Computed values

Ba2 Ni1 O4 Sr1 (C2/c) by PET-OMat-S (machine-learned potential) => G_Hill 31.50 GPa, Hill-averaged Young's modulus 82.55 GPa, maximum zone-centre vibrational frequency of the computational cell 585.2 cm^-1, excess enthalpy over a mechanical mixture of R-3c Ba3NiO4 and R-3c Sr3NiO4 18.89 meV per atom, ν_VRH 0.310, longitudinal wave speed c_L in a polycrystal 4.546 km/s
Cd1 La3 Sn2 Zn1 (Imm2) by MACE-MPA-0 (machine-learned potential) => G_Hill 22.19 GPa, Hill-averaged Young's modulus 57.63 GPa, maximum zone-centre vibrational frequency of the computational cell 188.5 cm^-1, ν_VRH 0.298, longitudinal wave speed c_L in a polycrystal 3.428 km/s, v_t (polycrystal) 1.837 km/s
Pd5 Sb1 Ti1 (P4/mmm) by PET-OMat-S (machine-learned potential) => G_Hill 53.65 GPa, Hill-averaged Young's modulus 142.7 GPa, C11 186.9 GPa, C12 110.8 GPa, C13 120.1 GPa, C33 184.8 GPa
Mn3Mg2STe4 (R3m) by SevenNet-l3i5 (machine-learned potential) (remark: not the ground state) => G_Hill 13.31 GPa, Hill-averaged Young's modulus 35.87 GPa, C11 58.91 GPa, C12 31.61 GPa, C13 25.43 GPa, C33 70.21 GPa
CdAt2 (R-3m) by optB88-vdW => G_Hill 7.62 GPa, Hill-averaged Young's modulus 19.84 GPa, C11 37.42 GPa, C12 14.17 GPa, C13 8.46 GPa
Ni2 W1 (Immm) by PET-OMat-S (machine-learned potential) => G_Hill 102.6 GPa, Hill-averaged Young's modulus 269.8 GPa, ν_VRH 0.314, longitudinal wave speed c_L in a polycrystal 5.308 km/s, v_t (polycrystal) 2.762 km/s, Debye characteristic temperature from elastic data 397.6 K
ordered Mg1.75Zn0.25Si (P-43m) by DFT-HSE06 => G_Hill 46.89 GPa, Hill-averaged Young's modulus 111.3 GPa, C11 125.3 GPa, C12 26.33 GPa, C44 45.22 GPa, ν_VRH 0.187
Li1 Nb1 Os1 Si1 (F-43m) by DFT-PBEsol => G_Hill 99.26 GPa, Hill-averaged Young's modulus 256.8 GPa, C11 288.3 GPa, C12 166.5 GPa, C44 137.7 GPa, ν_VRH 0.293
Cl4 Cu2 Zn1 (P-42m) by GFN1-xTB (tight binding) => G_Hill 8.24 GPa, Hill-averaged Young's modulus 22.24 GPa, C11 29.53 GPa, C12 19.21 GPa, C13 22.74 GPa
Ca1 Mg2 Sb2 (P-3m1), P = 6 GPa by DFT-PBEsol => G_Hill 33.36 GPa, Hill-averaged Young's modulus 85.64 GPa, C11 112.7 GPa, C12 50.20 GPa, C13 44.15 GPa
Ag1 Au1 In1 Pd1 (Pmmm) by PET-OMat-S (machine-learned potential) => G_Hill 28.79 GPa, Hill-averaged Young's modulus 79.51 GPa, ν_VRH 0.381, longitudinal wave speed c_L in a polycrystal 3.503 km/s, v_t (polycrystal) 1.537 km/s, Debye characteristic temperature from elastic data 197.4 K
lanthanum vanadate (LaVO4) (I41/a), initially I41/a by PET-OMAD-S (machine-learned potential) => G_Hill 17.80 GPa, Hill-averaged Young's modulus 50.90 GPa, total energy with respect to the I41/amd structure 46.90 meV per atom, ν_VRH 0.430, longitudinal wave speed c_L in a polycrystal 5.277 km/s, v_t (polycrystal) 1.853 km/s
ordered Cd0.5Hg0.5S (I-42d) by DFT-PBEsol => G_Hill 16.71 GPa, Hill-averaged Young's modulus 45.92 GPa, C11 72.89 GPa, C12 54.77 GPa, C13 55.02 GPa
Ge1 N1 Ti2 (P63/mmc) by SevenNet-l3i5 (machine-learned potential) => G_Hill 72.48 GPa, Hill-averaged Young's modulus 189.1 GPa, C11 259.6 GPa, C12 99.38 GPa, C13 115.4 GPa, C33 273.3 GPa
Hf2LiIn (P4/mmm) by PET-OMat-S (machine-learned potential) => G_Hill 33.76 GPa, Hill-averaged Young's modulus 88.71 GPa, C11 94.69 GPa, C12 69.43 GPa, C13 70.33 GPa, C33 107.6 GPa
PtCoO2 delafossite by PET-OMAD-S (machine-learned potential) => G_Hill 103.8 GPa, Hill-averaged Young's modulus 274.5 GPa, C11 373.4 GPa, C12 151.7 GPa, C13 174.3 GPa, C33 654.7 GPa
C2 Nb1 Ta2 Ti1 (Pm) by MACE-MPA-0 (machine-learned potential) (remark: doubtful: the cell is unstable against strain in DFT) => G_Hill 91.08 GPa, Hill-averaged Young's modulus 240.9 GPa, ν_VRH 0.322, longitudinal wave speed c_L in a polycrystal 5.715 km/s, v_t (polycrystal) 2.926 km/s, Debye characteristic temperature from elastic data 407.8 K
Al1 As1 Ga5 Sb5 (P3m1) by PET-MAD-S 1.6 (machine-learned potential) => G_Hill 32.44 GPa, Hill-averaged Young's modulus 80.87 GPa, C11 99.96 GPa, C12 35.73 GPa, C13 22.19 GPa, C33 118.2 GPa
Co1 Cu1 Ge4 Mn2 Y2 (C222) by MACE-MPA-0 (machine-learned potential) => G_Hill 51.54 GPa, Hill-averaged Young's modulus 131.4 GPa, ν_VRH 0.275, longitudinal wave speed c_L in a polycrystal 4.933 km/s, v_t (polycrystal) 2.748 km/s, Debye characteristic temperature from elastic data 354.0 K
C2 N1 V1 Zr2 (P-3m1) by PET-OMAD-S (machine-learned potential) => G_Hill 168.6 GPa, Hill-averaged Young's modulus 413.5 GPa, C11 458.9 GPa, C12 134.5 GPa, C13 156.7 GPa, C33 452.2 GPa
ordered Ba0.5Ca0.5Pd2Zn2 (Cmmm) by MACE-MPA-0 (machine-learned potential) => G_Hill 16.39 GPa, Hill-averaged Young's modulus 45.10 GPa, maximum zone-centre vibrational frequency of the computational cell 178.2 cm^-1, excess enthalpy over a mechanical mixture of I4/mmm CaPd2Zn2 and I4/mmm BaPd2Zn2 13.54 meV per atom, ν_VRH 0.376, longitudinal wave speed c_L in a polycrystal 3.452 km/s
Mg2 Pd3 Sc1 (P4/mmm) by PET-OMAD-S (machine-learned potential) => G_Hill 28.42 GPa, Hill-averaged Young's modulus 77.85 GPa, C11 113.2 GPa, C12 94.02 GPa, C13 92.41 GPa, C33 111.4 GPa
Bi1 Cs2 F6 (P-3m1) by SevenNet-0 (machine-learned potential) => G_Hill 7.54 GPa, Hill-averaged Young's modulus 19.48 GPa, C11 30.54 GPa, C12 12.36 GPa, C13 10.06 GPa, C33 19.19 GPa
Cs1 Hg1 Rb1 Te1 (F-43m) by SevenNet-0+D3(BJ) (machine-learned potential) => G_Hill 5.41 GPa, Hill-averaged Young's modulus 14.49 GPa, C11 17.50 GPa, C12 13.73 GPa, C44 10.57 GPa, ν_VRH 0.339
Mg1 O2 Sr1 (P3121) by MACE-MPA-0 (machine-learned potential) => G_Hill 37.41 GPa, Hill-averaged Young's modulus 97.57 GPa, C11 139.8 GPa, C12 69.57 GPa, C13 49.55 GPa, C33 133.2 GPa
calcium nitride (Ca3N2) (P63/mmc) by PET-OMAD-S (machine-learned potential) => G_Hill 32.31 GPa, Hill-averaged Young's modulus 84.08 GPa, C11 113.8 GPa, C12 68.71 GPa, C13 41.59 GPa, C33 107.8 GPa
Al1 C2 Ti2 V1 (P3m1) by MACE-MPA-0 (machine-learned potential) => G_Hill 117.5 GPa, Hill-averaged Young's modulus 288.6 GPa, C11 354.9 GPa, C12 117.5 GPa, C13 90.48 GPa, C33 295.3 GPa
CuIn2AsS2 (I-4m2) by vdW-DF2 => G_Hill 20.18 GPa, Hill-averaged Young's modulus 52.68 GPa, C11 79.97 GPa, C12 21.17 GPa, C13 36.45 GPa, C33 59.02 GPa
ordered Hg0.5Zn0.5S0.5Se0.5 (R3m) by PET-MAD-S 1.6 (machine-learned potential) => G_Hill 20.27 GPa, Hill-averaged Young's modulus 54.40 GPa, C11 86.06 GPa, C12 41.91 GPa, C13 39.34 GPa, C33 103.6 GPa
K1 Lu1 O2 (R3m) by DFT-PBEsol => G_Hill 42.42 GPa, Hill-averaged Young's modulus 109.8 GPa, C11 210.0 GPa, C12 57.11 GPa, C13 25.90 GPa
Al1 Bi4 In4 P1 (I-4m2) by PET-OMAD-S (machine-learned potential) => G_Hill 16.70 GPa, Hill-averaged Young's modulus 44.04 GPa, C11 64.93 GPa, C12 22.38 GPa, C13 33.64 GPa, C33 54.56 GPa
Ag1 Cu1 Zr2 (P4mm) by PET-MAD-S 1.6 (machine-learned potential) => G_Hill 44.95 GPa, Hill-averaged Young's modulus 117.5 GPa, C11 136.0 GPa, C12 89.38 GPa, C13 76.45 GPa, C33 156.3 GPa